*C2H5 → *CH3CH + *H over Mo(321); harmonic transition-state theory on r2SCAN+rVV10//rev-vdW-DF2 (remark: the same calculation in rev-vdW-DF2 missed its lab check on barriers); 200 °C forward rate constant, log10(k/s⁻¹) 5.2; 300 °C forward rate constant, log10(k/s⁻¹) 6.5; 400 °C forward rate constant, log10(k/s⁻¹) 7.4; base-10 logarithm of the per-site reverse rate constant in s⁻¹ at 300 °C and unit coverages 4.4
reaction Al(CH3CH(CH2)CH3)2* + Co(tmeda)Cl2* → Al(CH3CH(CH2)CH3)2Cl* + Co(tmeda)Cl* on Al/Co-terminated CoAl(110), tmeda: tetramethylethylenediamine; harmonic transition-state theory on rev-vdW-DF2 (remark: this method missed its lab check on barriers; close to its periodic image, so may depend on the cell's size; no saddle, as the path falls straight to the products); log10 of the forward reaction rate per site in s⁻¹ at unit coverages and 200 °C 13.0; log10 of the forward reaction rate per site in s⁻¹ at unit coverages and 300 °C 13.1; log10 of the forward reaction rate per site in s⁻¹ at unit coverages and 400 °C 13.1; base-10 logarithm of the per-site reverse rate constant in s⁻¹ at 300 °C and unit coverages 7.5
dissociation step *Rh(C2H5)(CO)2 → *Rh(CO)2 + *C2H5 on the (110) facet of RhAl terminated by both Al and Rh; harmonic transition-state theory on optB88-vdW//rev-vdW-DF2 (remark: the same calculation in rev-vdW-DF2 missed its lab check on barriers); 200 °C forward rate constant, log10(k/s⁻¹) 6.7; 300 °C forward rate constant, log10(k/s⁻¹) 7.8; 400 °C forward rate constant, log10(k/s⁻¹) 8.6; base-10 logarithm of the per-site reverse rate constant in s⁻¹ at 300 °C and unit coverages 5.2
reaction CN* → C* + N* on Al-terminated RuAl(100); harmonic transition-state theory on r2SCAN+rVV10//rev-vdW-DF2 (remark: the same calculation in rev-vdW-DF2 missed its lab check on barriers); 200 °C forward rate constant, log10(k/s⁻¹) -10.3; 300 °C forward rate constant, log10(k/s⁻¹) -6.5; 400 °C forward rate constant, log10(k/s⁻¹) -3.9; base-10 logarithm of the per-site reverse rate constant in s⁻¹ at 300 °C and unit coverages 2.5
cyclo[CH(SiH)CHCHCHCH](a) → Cp(a) + SiH(a) step on a NbSi2(10-12) slab with Si termination; harmonic transition-state theory on RPBE//rev-vdW-DF2; 200 °C forward rate constant, log10(k/s⁻¹) 10.3; 300 °C forward rate constant, log10(k/s⁻¹) 11.1; 400 °C forward rate constant, log10(k/s⁻¹) 11.6; base-10 logarithm of the per-site reverse rate constant in s⁻¹ at 300 °C and unit coverages 7.6
the reaction C2H2* → CHC* + H* on Ir(111); harmonic transition-state theory on optB88-vdW//rev-vdW-DF2 (remark: the same calculation in rev-vdW-DF2 missed its lab check on barriers); 200 °C forward rate constant, log10(k/s⁻¹) -0.3; 300 °C forward rate constant, log10(k/s⁻¹) 2.2; 400 °C forward rate constant, log10(k/s⁻¹) 3.9; base-10 logarithm of the per-site reverse rate constant in s⁻¹ at 300 °C and unit coverages 5.9; reactive sticking coefficient at 300 °C (log10) 0.0
fragmentation of surface-bound Mo(C6H6)(NH2) into surface-bound Mo(NH2) and C6H6 on the (001) face of beta-Mo2N terminated by molybdenum and nitrogen; harmonic transition-state theory on RPBE//rev-vdW-DF2 (remark: DFT didn't follow the whole path); 200 °C forward rate constant, log10(k/s⁻¹) 3.2; 300 °C forward rate constant, log10(k/s⁻¹) 4.9; 400 °C forward rate constant, log10(k/s⁻¹) 6.1; base-10 logarithm of the per-site reverse rate constant in s⁻¹ at 300 °C and unit coverages 6.5
Al-terminated Al3Ti(110): AlH2(N(CH3)2)* -> AlH(N(CH3)2)* + H*; harmonic transition-state theory on RPBE//rev-vdW-DF2; 200 °C forward rate constant, log10(k/s⁻¹) 9.5; 300 °C forward rate constant, log10(k/s⁻¹) 10.2; 400 °C forward rate constant, log10(k/s⁻¹) 10.7; base-10 logarithm of the per-site reverse rate constant in s⁻¹ at 300 °C and unit coverages 10.8; reactive sticking coefficient at 300 °C (log10) 0.0
CH3CH2C(ads) → CH3CHC(ads) + H(ads) on tetragonal MoSi2(110) (Mo/Si termination); harmonic transition-state theory on r2SCAN+rVV10//rev-vdW-DF2 (remark: the same calculation in rev-vdW-DF2 missed its lab check on barriers); 200 °C forward rate constant, log10(k/s⁻¹) 7.2; 300 °C forward rate constant, log10(k/s⁻¹) 8.1; 400 °C forward rate constant, log10(k/s⁻¹) 8.8; base-10 logarithm of the per-site reverse rate constant in s⁻¹ at 300 °C and unit coverages 10.6
*SiHCH3 → *SiCH3 + *H over W(110); harmonic transition-state theory on r2SCAN+rVV10//rev-vdW-DF2 (remark: the same calculation in rev-vdW-DF2 missed its lab check on barriers); 200 °C forward rate constant, log10(k/s⁻¹) 13.0; 300 °C forward rate constant, log10(k/s⁻¹) 13.1; 400 °C forward rate constant, log10(k/s⁻¹) 13.1; base-10 logarithm of the per-site reverse rate constant in s⁻¹ at 300 °C and unit coverages 8.6
bond scission in cyclo[C(C(CH)(CH2))CCHC(CH3)CHCH]* that forms cyclo[C(C(CH)(CH2))CCHC(CH2)CHCH]* and an adatom of H on Ru(10-15); harmonic transition-state theory on rev-vdW-DF2 (remark: this method missed its lab check on barriers); 200 °C forward rate constant, log10(k/s⁻¹) 7.5; 300 °C forward rate constant, log10(k/s⁻¹) 8.4; 400 °C forward rate constant, log10(k/s⁻¹) 9.1; base-10 logarithm of the per-site reverse rate constant in s⁻¹ at 300 °C and unit coverages 3.9
CH2CH(a) → CH2(a) + CH(a) on the nickel (111) surface; harmonic transition-state theory on RPBE//rev-vdW-DF2; 200 °C forward rate constant, log10(k/s⁻¹) 4.2; 300 °C forward rate constant, log10(k/s⁻¹) 5.8; 400 °C forward rate constant, log10(k/s⁻¹) 6.8; base-10 logarithm of the per-site reverse rate constant in s⁻¹ at 300 °C and unit coverages 6.0